Simulation summary

According to DFT-r2SCAN, the (012) surface of Ti2GeSi in P21/m has an E_surf of 1.37 J/m2.
At the r²SCAN+rVV10 level, a (100)-oriented Mg₄CdSe₅ surface in Cmc2₁ shows an E_surf of 0.57 J/m2.
At the r²SCAN+rVV10 level, the (0001) surface of Hf2N in P-3m1 shows an E_surf of 2.66 J/m2.
At the DFT-r2SCAN level, a (202̄1)-oriented ScPd₆Si₄ surface in P6̄m2 shows an E_surf of 1.34 J/m2.
According to DFT-r2SCAN, a (101)-oriented Ti₃Se₄ surface in C2/m has an E_surf of 0.28 J/m2.
According to DFT-PBEsol, a (210)-oriented Rh₂As surface in Pnma has an E_surf of 1.56 J/m2.
At the DFT-r2SCAN level, a (112̄)-oriented CuHg₁₂Cd₁₁O₂₄ surface in C2/m shows an E_surf of 0.77 J/m2.
According to DFT-r2SCAN, the (10-11) surface of Ta2GeC in P63/mmc has an E_surf of 2.23 J/m2.
According to r²SCAN+rVV10, a (211)-oriented CuAlSnS₄ surface in P4₁22 (remark: may be polar) has an E_surf of 0.77 J/m2.
At the DFT-r2SCAN level, a (001)-oriented Hf₂TiN surface in Immm shows an E_surf of 2.29 J/m2.
At the DFT-r2SCAN level, a (1̄11)-oriented Ba₇SrW₈N₂₄ surface in P1 (remark: may be polar) shows an E_surf of 0.62 J/m2.
At the DFT-r2SCAN level, a (100)-oriented TaV₃C surface in Pnma shows an E_surf of 3.00 J/m2.